Calculated properties

an independent-particle absorption spectrum (r²SCAN, shifted to HSE06's gap) run on sodium tetrafluoroaurate(III) (I4/mcm, no. 140), gap: HSE06, wavelength: 589, thickness: 500 finished: calculated absorption onset relative to the band gap = 0.36 eV, refractive index at 589 nm = 1.65, double refraction for 589 nm light = 0.118